ordered InSb0.25As0.75 in P-43m, +3% biaxial strain in the (001) plane by GFN1-xTB (tight binding) (remark: without LO-TO splitting) → highest-frequency Γ mode without LO–TO splitting 217 cm-1
ScAlO3 in Cm by SevenNet-l3i5 (machine-learned potential) → lowest zone-center optical phonon frequency (negative if imaginary) 108.9 cm-1
Mg2Cu3O5 in Imm2 by optB88-vdW → formation enthalpy -1.5 eV per atom
zinc germanium nitride (ZnGeN2) in R3m, at 5 GPa by DFT (PBEsol) (remark: doubtful) → shortest N–X distance (X in the first shell) 1.769 Å
ordered Mo0.25W0.75S0.5Se1.5, two-dimensional crystal, +1.5% biaxial strain in its plane by PW91 (remark: doubtful) → electron affinity (EA) 3.9 eV
Zr3Ge3N8 in R3 by PET-OMat-S (machine-learned potential) (remark: without LO-TO splitting) → highest-frequency Γ mode without LO–TO splitting 792 cm-1
Ni2InGe in Fm-3m by DFT (PBEsol) (remark: without LO-TO splitting) → highest-frequency Γ mode without LO–TO splitting 190 cm-1
CoNiAu2Sn4 in P2/m, +1% biaxial strain in the (100) plane by DFT (r2SCAN) → longest Au–neighbour distance in the first coordination sphere 2.875 Å, strain perpendicular to the (100) plane -0.710 %
Ga3Sb2P5 in Cm, on the lattice of Ga3Al2P5 by DFT (PBE) (remark: doubtful: a control may not isolate what it is meant to, or may not be quite as described) → mean density of states in a window of roughly ±0.2 eV centred on EF 0.123 states/eV per atom
AgS in C2/c, -2.4% biaxial strain in the (001) plane by DFT (PBEsol) → computed bandgap 0.0 eV
CoAg2Cu5 in P3m1 by DFT-LDA → computed bandgap 0.0 eV
RuNiGe in P63/mmc by PET-OMat-S (machine-learned potential) → elastic constant C11 -1077 GPa, elastic constant C12 1574 GPa, elastic constant C13 107.1 GPa, elastic constant C33 326.8 GPa, elastic constant C44 -3.97 GPa
ordered W0.5Mo0.5N in P-3m1, -1% biaxial strain in the (0001) plane by DFT (PBEsol) → mean carrier speed at the Fermi energy 7.188 10⁵ m/s
TiGeSi in F222, -3% uniaxial strain along [001], other dimensions held by DFT (PBE) → mean density of states in a window of roughly ±0.2 eV centred on EF 0.340 states/eV per atom, strain-induced change in total energy 16.59 meV/atom, uniaxial stress σ (positive in tension) -11.89 GPa
WSSe in P-6m2, -2% biaxial strain in the (0001) plane by PBE+D3(BJ) → strain perpendicular to the (0001) plane 0.697 %
PTaBr8 in P2/m by PBE+D3(BJ) → volume 29 Å³ per atom